First-principles data

Compound	Symmetry	Case	Theory	Remark	Result	experimental value
Ti4AuGeN2	P-6m2	197Au Mössbauer spectrum	DFT-r2SCAN	-	Au quadrupole splitting -3.43 mm/s; gold electric field gradient (V_zz) -32.4 ×10²¹ V/m²; asymmetry parameter of the electric field gradient at Au 0.00	-
ordered Mg0.75Zn0.25O	Cm	-	DFT-r2SCAN	-	rms vibrational amplitude of O in the a direction at 298 K 0.080 Å; r.m.s. amplitude of vibration of oxygen parallel to the b axis at 298 K 0.077 Å; rms vibrational amplitude of oxygen in the c direction at 298 K 0.077 Å	-
Sr5As3H	P63/mcm	-	r2SCAN+rVV10 and r2SCAN	-	conduction-band polaron mass 1.3 m_0	-
Ba4 Hf1 Mn3 O12	R-3m	-	DFT-r2SCAN	-	mean-field critical temperature 172 K; Weiss constant θ -199 K	-
F6 Li1 Rh1	R-3	-	r2SCAN + spin-orbit coupling	-	local orbital moment on Rh with [1 −0.11 0.79] as the spin quantisation axis 0.145 Bohr magnetons; local orbital moment on F with [1 −0.11 0.79] as the spin quantisation axis 0.015 Bohr magnetons; local orbital moment on Rh with [1 −0.33 −0.21] as the spin quantisation axis 0.136 Bohr magnetons; local orbital moment on F with [1 −0.33 −0.21] as the spin quantisation axis 0.013 Bohr magnetons	-
CaBr2·6H2O	P321	-	r2SCAN+rVV10	-	rms atomic displacement of calcium per Cartesian direction at 0 K 0.054 Å; rms atomic displacement of oxygen per Cartesian direction at 0 K 0.076 Å; rms atomic displacement of hydrogen per Cartesian direction at 0 K 0.156 Å; rms atomic displacement of bromine per Cartesian direction at 0 K 0.054 Å	-
magnesium gallate	P4122	Ga antisite on the Mg site, at the defect's most favorable μ limit	r2SCAN with HSE06 band edges	further charges may be stable	formation energy at the VBM for charge state 0 0.86 eV	-
Dy1 Ir1 Si1	Pnma	-	DFT-r2SCAN	-	iridium electric field gradient (V_zz) -14.1 ×10²¹ V/m²; asymmetry parameter of the electric field gradient at Ir 0.96; abs(C_Q) for Ir 279 MHz; highest nuclear quadrupole resonance frequency of iridium 159 MHz	-
chalcopyrite silver gallium selenide	-	r2SCAN-optimized structure	G0W0 and the Wannier-Mott model, for the lowest exciton, which may be dark or indirect	with the binding by the Wannier–Mott model	theoretical optical band gap energy 1.64 eV	band gap 1.83 eV (chalcopyrite, 300 K)
IrGa/InGaAs2(110) interface	-	-	r2SCAN with HSE06 band edges	this method failed its lab check	n-type barrier height -0.09 eV; p-type barrier height 0.61 eV	-
K	Im-3m	-	AM05	-	longitudinal wave velocity v_l 2.42 km s⁻¹; transverse elastic wave velocity 1.21 km s⁻¹; θ_D 89.4 K	longitudinal speed of sound 2.597 km/s, transverse speed of sound 1230 m/s (at 12 MHz), Debye temperature 99 K (calorimetric, average over temperature range)
Au1 Hf1 Ir1	I4mm	-	DFT-r2SCAN	-	iridium electric field gradient (V_zz) -36.2 ×10²¹ V/m²; asymmetry parameter of the electric field gradient at Ir 0.00	-
Au1 N1 Pt1 Sr2	P4/mmm	-	DFT-r2SCAN	-	T_vis of a 10 nm film 57 %	-
Sn1 Ti1 Zr2	P4/mmm	-	r2SCAN + spin-orbit coupling	-	magnetocrystalline anisotropy constant -0.093 MJ/m³; magneto-crystalline anisotropy energy E_MCA -0.050 meV per magnetic atom	-
Ag1 Cu1 In2 Se4	I-42m	-	HSE06 + spin-orbit coupling	-	intrinsic Seebeck coefficient at 300 K -768 uV/K; intrinsic Seebeck coefficient at 600 K -378 uV/K; intrinsic Seebeck coefficient at 900 K -243 uV/K	-
Cd1 Cr1 F6	R-3	-	r2SCAN + spin-orbit coupling	-	magnetocrystalline anisotropy constant -0.53 MJ/m³; magneto-crystalline anisotropy energy E_MCA -0.36 meV per magnetic atom	-
Au1 Fr1 Ga1	Cmce	-	DFT-r2SCAN	-	gold electric field gradient (V_zz) -50.0 ×10²¹ V/m²; asymmetry parameter of the electric field gradient at Au 0.18; abs(C_Q) for Au 661 MHz; highest nuclear quadrupole resonance frequency of gold 332 MHz	-
Mn1 Pd9 Sb2	P4/mmm	-	r2SCAN + spin-orbit coupling	-	magnetocrystalline anisotropy constant -0.015 MJ/m³; magneto-crystalline anisotropy energy E_MCA -0.017 meV per magnetic atom	-
CrIr	Pnma	-	DFT-r2SCAN	-	abs(C_Q) for Ir 97.3 MHz; highest nuclear quadrupole resonance frequency of iridium 51.3 MHz	-
Al2 Ba1 Ir1	R-3m	-	DFT-r2SCAN	-	abs(C_Q) for Ir 301 MHz; highest nuclear quadrupole resonance frequency of iridium 151 MHz	-
FeIrSe4	P21/c	-	r2SCAN + spin-orbit coupling	-	magnetocrystalline anisotropy constant 0.36 MJ/m³; magneto-crystalline anisotropy energy E_MCA 0.25 meV per magnetic atom	-
B-tantalum pentoxide	-	Cr interstitial defect	r2SCAN with HSE06 band edges	-	zero-phonon line (ZPL) for electron capture at q = +4 3.32 eV; Franck–Condon relaxation energy on electron trapping by the +4 charge state 1.09 eV; avg. phonon energy (e⁻ capture at q = +4) 73 meV; peak emission energy E_em for electron capture at charge +4 (if radiative) 2.22 eV; luminescence band width at 300 K for capture of an electron by the defect with charge +4 0.71 eV	-
vanadium(III) oxychloride	Pmmn	-	DFT (LDA)	-	net magnetization 0.0 μB per atom	-
Cr4 Nb5 Ru1	P4/mmm	-	r2SCAN + spin-orbit coupling	-	magnetocrystalline anisotropy constant -0.098 MJ/m³; magneto-crystalline anisotropy energy E_MCA -0.023 meV per magnetic atom	-